| crystal | space group | system | functional | result |
|---|---|---|---|---|
| tetragonal HfTi$_4$VN$_6$ | P4/mmm | - | PBEsol | lowest optical-branch frequency at the BZ center (negative for an imaginary mode) 104.7 cm^-1 |
| NaInS2 | C2 | - | r2SCAN | hole eff. mass (directional harmonic avg.) 0.782 mₑ |
| rhombohedral SrMgTe$_2$ | R$\bar{3}$m | - | r2SCAN | atomic volume 31.7 Å³/atom |
| weberite-type La$_3$TaO$_7$ | Cmcm | -0.5% uniaxial deformation along [100] | r2SCAN | atomic volume 15.0 Å³/atom |